Calculations on the (001) surface plane of Zr₃Pd₄Bi₂Sb₂ [I4̄2m] (outermost layer half a plane of ZrBi₂, subsurface 2 Pd, from the bulk band edges) with HSE06 hybrid DFT yield a conduction band minimum below the vacuum level of 3.75 eV.
With r²SCAN+rVV10, we obtain for a neutral Sb vacancy defect in LaPdSb₂ [P4/nmm] (Wyckoff position 2b (0.75, 0.25, 0.5), in the Sb-rich limit) an unrelaxed defect formation energy of 1.52 eV and a change in net magnetisation of 0.0 μB.
Calculations on the (001) surface plane of β-calcium metasilicate [P1̄] (outermost layer O, subsurface Ca and SiO) with r2SCAN meta-GGA yield an energy of filled surface states above the top of the valence band of 0.43 eV, an offset of the empty surface band minimum below the bulk CBM of 0.26 eV and an isotropic surface stress f (tensile positive) of 0.5 N/m.
With HSE06 hybrid DFT, we obtain for the (011̄2) surface plane of Ag₂Nb₄O₁₁ [R3̄c] (outermost layer 0.5 O (out of AgO), subsurface half a plane of NbO, AgO₀.₅ (out of AgO) and O, from the bulk band edges) a conduction band minimum below the vacuum level of 5.16 eV.
With r2SCAN meta-GGA, we obtain for the (112̄0) surface plane of Cs₃(B₁₂H₁₂)Cl [R3̄m] (outermost layer half a plane of Cs, subsurface 2 H, from the bulk band edges) an E_vac − E_VBM of 5.60 eV.
With r²SCAN+rVV10, we obtain for the (001) surface plane of As₂Se₂S [C2/m] (outermost layer As, subsurface Se, from the bulk band edges) an E_vac − E_VBM of 4.86 eV.
With r²SCAN+rVV10 with HSE06 band edges, we obtain for a F dopant on an O site in HTeO₃ [Pna2₁] (4a site (0.05, 0.55, 0.41), in equilibrium with the host's decomposition products) a formation energy in the +1 charge state with the Fermi level at the valence band maximum of -1.43 eV and a formation energy in the -1 charge state with the Fermi level at the valence band maximum of 3.63 eV.
Calculations on the (101̄4) surface plane of Ba₄Ir₃TaO₁₂ [R3̄m] (outermost layer half a plane of Ba₂O₂, subsurface Ir) with r2SCAN meta-GGA yield a specific surface energy of 1.49 J/m2.
With r²SCAN with HSE06 band edges, we obtain for F on S's site in Cu2InGaS4 [I-4] (in the growth that favours it most) (remark: further charges may be stable) a defect formation energy at mid-gap of 1.14 eV.
With r²SCAN with HSE06 band edges, we obtain for a La dopant on a Ca site in ekanite (Ca₂ThSi₈O₂₀) (optimal growth conditions for forming the defect) (remark: further charges may be stable) a formation energy in the +1 charge state with the Fermi level at the valence band maximum of -4.02 eV and a formation energy in the -1 charge state with the Fermi level at the valence band maximum of 8.80 eV.
Calculations on Be on B's site next to C on N's site in h-BN [P63/mmc] with PBE0 yield a donor level (+/0) above Ev of 0.61 eV, an acceptor level (0/−) above Ev of 2.24 eV and a double acceptor level (−/2−) above Ev of 3.87 eV.
Calculations on the (101) surface plane of LaPtGa₂Ge [I4mm] (outermost layer Ga, subsurface Ge) with r2SCAN meta-GGA yield a work function Φ of 4.56 eV.